DFT results

Within rev-vdW-DF2//r2SCAN+rVV10, the etch step Br2(g) → Br (on a further H) + Br (on a further Si), with the surface's Si-Si and Si-H parted, which frees HBr (the first reaction of Br2 near the Si-Si back bond of (*Si)2SiBr2; once the site has reacted with 1 HBr) on Si(111) covered by 1 ML H (one per top Si atom) (1.15 nm² cell) (remark: r2SCAN+rVV10 missed its lab check on barriers; another bond may react more easily) is found to have an E(TS) − E(adsorbed state) of 0.72 eV, a transition-state energy vs. reactants at infinite separation of 0.30 eV, a reverse activation energy of 0.40 eV and an overall barrier height, max(E<sub>j</sub> − E<sub>i</sub>) for state j after state i of 0.72 eV.
Within r2SCAN+rVV10, the reaction Hf(NEtMe)4 → HfC12H32N4* (in which the surface's N-Si bond parts; Hf(NEtMe)4 = tetrakis(ethylmethylamido)hafnium) on amorphous Si<sub>3</sub>N<sub>4</sub> with 4.3×10¹⁴ cm⁻² NH<sub>2</sub> and 4.3×10¹⁴ cm⁻² NH (2.33 nm² cell) (remark: this method missed its lab check on barriers; its edge-sharing tetrahedra may be unusually reactive; one patch of a glass that a learned potential made; other bonds change too; the slab has a lower form) is found to have a surface reaction barrier starting from the adsorbed state of 1.42 eV and an E<sub>TS</sub> − E(separated reactants) of 0.17 eV.
The reaction Ru(CO)3(dmbd·H)* + H2 → RuH(CO)3* + dmbd·H2 on amorphous Ta2O5 with 4.7 OH per nm², carrying the product of O-H* + Ru(dmbd)(CO)3 → O-Ru(CO)3(dmbd·H)* (1.27 nm² cell) was studied in r2SCAN+rVV10 (remark: not checked against measurements; a higher saddle may lie on the way; one patch of a glass that a learned potential made; the precursor's own reaction is doubtful; the slab has a lower form), where its surface reaction barrier starting from the adsorbed state equals 0.75 eV and its E<sub>TS</sub> − E(separated reactants) equals 0.64 eV.
Within rev-vdW-DF2//r2SCAN+rVV10, the reaction SnCl4 → SnCl3* + Cl* on amorphous HfO<sub>2</sub> surface with an OH density of 6.7 nm⁻² (1.19 nm² cell) (remark: r2SCAN+rVV10 missed its lab check on barriers; one patch of a glass that a learned potential made) is found to have a surface reaction barrier starting from the adsorbed state of 0.87 eV and an E<sub>TS</sub> − E(separated reactants) of -0.88 eV.
Within r2SCAN+rVV10, the reaction O-H* + (O)2TaCl3* → (O)3TaCl2* + HCl (later ligand exchange; following O-H* + TaCl5 → O-TaCl4* + HCl and then O-H* + O-TaCl4* → (O)2TaCl3* + HCl; the grafted Ta is bonded to two O of the surface) on amorphous SiO<sub>2</sub> surface with an OH density of 4.1 nm⁻² (1.45 nm² cell) (remark: this method missed its lab check on barriers; may be largely strain; one patch of a glass that a learned potential made) is found to have a forward activation energy of 1.13 eV and a reverse barrier from the adsorbed products of 0.48 eV.
Within RPBE//r2SCAN+rVV10, the etch step (*Ge)(*GeH)2GeF + HF(g) + HF(g) → (*Ge)(*GeH)GeF2 + *GeH2 + HF(g) (HF breaking the Ge-Ge chain bond, with a second HF as the proton's relay) on Ge(110) with a monolayer of H (one on each outermost Ge atom) (1.36 nm² cell) (remark: r2SCAN+rVV10 missed its lab check on barriers) is found to have an E<sub>act</sub> (adsorbed reactants → TS) of 2.43 eV, a relative TS energy (separated reactants = 0) of 1.98 eV and a reverse barrier from the adsorbed products of 1.14 eV.
Within r2SCAN+rVV10, the reaction Ge-H* + SiMe3(NMe2) → Ge-SiMe3* + HNMe2 (SiMe3(NMe2) = (dimethylamino)trimethylsilane) on Si0.5Ge0.5(100)-(2×1), with one H on each dimer atom (1.22 nm² cell) (remark: this method missed its lab check on barriers; one random arrangement of the alloy) is found to have a surface reaction barrier starting from the adsorbed state of 0.90 eV and an E<sub>TS</sub> − E(separated reactants) of 0.43 eV.
Within rev-vdW-DF2//r2SCAN+rVV10, the reaction C5H5* → C5H4* + H* (ligand's decomposition on a metal; following CpH → C5H5* + H) on bare Mo(110) (1.12 nm² cell) is found to have a forward activation energy of 0.87 eV and a reverse activation energy of 0.86 eV.
Within RPBE//r2SCAN+rVV10, the ligand transfer O* + NbF5 → O-NbF4* + F*, which hands F to a top Mo atom (originally bonded to 6 O) on clean α-MoO<sub>3</sub>(010) surface (1.29 nm² cell) (remark: not checked against measurements; a higher saddle may lie on the way; a lower path may exist; the slab may be too thin) is found to have an E(TS) − E(adsorbed state) of 1.45 eV, a transition-state energy vs. reactants at infinite separation of 1.71 eV, a reverse activation energy of 0.42 eV and an overall barrier height, max(E<sub>j</sub> − E<sub>i</sub>) for state j after state i of 1.71 eV.
Within PBE0-D3(BJ) on r2SCAN+rVV10 geometries, the reaction Si-O + H2O → Si-OH + H-O of one molecule with one Si-O bond in La<sub>2</sub>Si<sub>2</sub>O<sub>7</sub> (amorphous) (at one 1.6 Å bond picked as typical, with the attacked Si bonded to 4 O, and the leaving O to 1 Si and 2 La at angles of 124° and 134° to the bond) (remark: barely checked against measurements; a learned potential made the glass; other bonds change too; probably about 0.2 eV too low, to judge by coupled cluster on molecules; the search is unsure in glasses with a metal; the highest of 3 saddles; includes the molecule's move from another atom, where it may react more easily; a higher saddle may lie on the way) is found to have a barrier to reaction from the molecule's energetically most favourable state beside the bond of 1.70 eV.
Within ωB97M-V//r2SCAN+rVV10, the reaction C11H19O2* + H* → Hthd at a full inhibitor layer of 2,2,6,6-tetramethyl-3,5-heptanedione (enol) (bound by Hthd + OH* → C11H19O2* + H2O; 1.8 per nm²) on amorphous Al<sub>2</sub>O<sub>3</sub> surface with an OH density of 7.2 nm⁻² (1.11 nm² cell) (remark: r2SCAN+rVV10 missed its lab check on layers' densities and losses; crowded by its periodic images; one patch of a glass that a learned potential made; the slab has a lower form) is found to have a barrier height of 1.45 eV.
The reaction H* + H* → H2(g) (recombinative desorption) at neighbouring atoms of two dimers in one row (Si-H and Si-H) on otherwise clean 2×1-reconstructed Si(001) with the first atom's dimer partner replaced by one C atom (2.36 nm² cell) was studied in r2SCAN+rVV10 (remark: this method missed its lab check on barriers), where its forward activation energy equals 2.17 eV and its reverse barrier from the adsorbed products equals 0.43 eV.